Computed values

When Zr3Ag (space group Pm-3m) ((001)-plane biaxial strain: -1.5%) is calculated with DFT (r2SCAN), the lowest optical phonon at the zone centre (negative if imaginary) is 99.09 cm⁻¹.
We ran GFN1-xTB (tight binding) on GeSi11 (space group Pmm2) (uniaxial strain ∥ [010]: +3%, transverse dimensions constant) and found that its lowest optical phonon at the zone centre (negative if imaginary) is 81.69 cm⁻¹.
When TeMoO6 (space group Cmcm) is calculated with PET-MAD-S 1.6 (machine-learned potential), the lowest optical phonon at the zone centre (negative if imaginary) is -218.1 cm⁻¹.
When SnSiO4 (space group P-6m2) is calculated with SevenNet-0+D3(BJ) (machine-learned potential), the lowest optical phonon at the zone centre (negative if imaginary) is -114.3 cm⁻¹.
When AgI (space group F-43m) ((001)-plane biaxial strain: -1.5%) is calculated with DFT (PBE), the lowest optical phonon at the zone centre (negative if imaginary) is 90.11 cm⁻¹, the mean electronic relative permittivity is 5.143 and the long-wavelength refractive index (mean over directions) is 2.268. Experiment gives unstrained AgI (sphalerite, F-43m) a refractive index of 2.22 (at 589 nm). Experiment gives unstrained AgI (zincblende, F-43m) an electronic permittivity of 4.9.
We ran DFT (PBEsol) on ordered Mg0.5Zn0.5Se (space group P3m1) and found that its lowest optical phonon at the zone centre (negative if imaginary) is 37.14 cm⁻¹.
When RuFeS4 (space group P2/m) is calculated with DFT (r2SCAN), the lowest optical phonon at the zone centre (negative if imaginary) is 184.2 cm⁻¹.
When PbSi5C3Ge3 (space group P3m1) is calculated with PET-OMAD-S (machine-learned potential), the lowest optical phonon at the zone centre (negative if imaginary) is 39.38 cm⁻¹.